Computed values

[r²SCAN] Ba2CaTaSe6 (space group C2/m): DOS within ~0.2 eV of E_F = 0.473 states/eV per atom
[LAK] Sc5IrIn4 (space group P4/mmm), (001) biaxial strain, ε_∥ = +1%, ε_⊥ = 0: DOS within ~0.2 eV of E_F = 0.737 states/eV per atom
[MS1] Ti5Co3 (space group P4/mmm): DOS within ~0.2 eV of E_F = 0.706 states/eV per atom, spin polarization P close to the Fermi level = 12.34 %, largest atomic spin magnetic moment = 1.332 Bohr magnetons
[HSE06] Pt2Ni3Pb4 (space group P3m1), (0001) biaxial strain, ε_∥ = -2.25%, ε_⊥ = 0: DOS within ~0.2 eV of E_F = 0.358 states/eV per atom, strain energy E_s = 16.89 meV/atom, direction-averaged in-plane stress σ_ip (positive for tension) = -6.804 GPa
[HSE12s] WTi2Al3 (space group Amm2): DOS within ~0.2 eV of E_F = 0.458 states/eV per atom
[r²SCAN] CrNi3 (space group P6_3/mmc) (remark: not the ground state): DOS within ~0.2 eV of E_F = 1.231 states/eV per atom, spin polarization P close to the Fermi level = 71.23 %, largest atomic spin magnetic moment = 2.603 Bohr magnetons
[r²SCAN] V3B4 (space group Immm), at 2 gigapascals: DOS within ~0.2 eV of E_F = 0.382 states/eV per atom
[HSE06] Ta3Mo4 (space group I4/mmm), on the lattice of Ta3V4: DOS within ~0.2 eV of E_F = 0.421 states/eV per atom
[r²SCAN] CaIrO3-type Fe2O3: DOS within ~0.2 eV of E_F = 0.232 states/eV per atom, spin polarization P close to the Fermi level = 56.49 %, largest atomic spin magnetic moment = 4.111 Bohr magnetons [expt.: Fe2O3 (α, R-3c): ordered moment 4.9 μB (for Fe)]
[OFR2] CaNi3Si2 (space group P6/mmm), +2% (10-10) biaxial strain: DOS within ~0.2 eV of E_F = 0.630 states/eV per atom
[PBEsol+U] AgCuCl6 (space group R-3): DOS within ~0.2 eV of E_F = 0.911 states/eV per atom
[rVV10+SOC] WCo3 (space group P4/mmm): DOS within ~0.2 eV of E_F = 0.987 states/eV per atom, largest atomic spin magnetic moment = 1.703 Bohr magnetons, maximum absolute local orbital moment = 0.062 Bohr magnetons
[v2-sregTM] HfZr2N (space group Cmc2_1), -4.5% (010) biaxial strain: DOS within ~0.2 eV of E_F = 0.678 states/eV per atom
[HSE06] LaRuAl (space group C2/m): DOS within ~0.2 eV of E_F = 0.444 states/eV per atom
[MS-B86bl] Co4Al3Ge (space group P4/mmm), at 10 gigapascals: DOS within ~0.2 eV of E_F = 0.327 states/eV per atom, spin polarization P close to the Fermi level = 58.76 %, largest atomic spin magnetic moment = 0.696 Bohr magnetons
[HSE12] La2Au6In (space group Fm-3m) (remark: doubtful): DOS within ~0.2 eV of E_F = 0.385 states/eV per atom
[LDA] NiAs-type NbS, -1.5% uniaxial strain parallel to [1-100]: DOS within ~0.2 eV of E_F = 0.681 states/eV per atom, avg. Fermi velocity v_F = 5.091 10⁵ m/s
[r2SCAN+rVV10] MgZr2Mo (space group P4/mmm), +2.25% uniaxial strain parallel to [001]: DOS within ~0.2 eV of E_F = 0.916 states/eV per atom, avg. Fermi velocity v_F = 3.215 10⁵ m/s, strain energy E_s = 1.571 meV/atom, uniaxial stress (+ tensile, − compressive) = 1.088 GPa
[GGA-PBEsol] Ta5CN4 (space group R-3m): DOS within ~0.2 eV of E_F = 0.372 states/eV per atom
[HSE06] La2MnPd3P4 (space group P-4m2) (remark: not the ground state): DOS within ~0.2 eV of E_F = 0.210 states/eV per atom, spin polarization P close to the Fermi level = 14.89 %, largest atomic spin magnetic moment = 4.267 Bohr magnetons
[r²SCAN] MnNi6Zn (space group P4/mmm): DOS within ~0.2 eV of E_F = 0.659 states/eV per atom, spin polarization P close to the Fermi level = -49.23 %, largest atomic spin magnetic moment = 3.558 Bohr magnetons
[BLYP] BaZnGa2Al (space group I-4m2): DOS within ~0.2 eV of E_F = 0.347 states/eV per atom
[GGA-PBEsol] Hf2Fe2In (space group P4/mbm): DOS within ~0.2 eV of E_F = 0.878 states/eV per atom, spin polarization P close to the Fermi level = -19.57 %, largest atomic spin magnetic moment = 1.501 Bohr magnetons, magnetocrystalline anisotropy K per atom (K > 0 for an easy axis) = 0.170 meV/atom, MCA energy density (+ easy axis, − easy plane) = 1.641 MJ/m³, orbital magnetic moment of the most magnetic element = 0.068 Bohr magnetons
[HSE06] In4MnPd5 (space group P4/mmm), using the Mg4MnPd5 cell parameters (remark: doubtful): DOS within ~0.2 eV of E_F = 0.303 states/eV per atom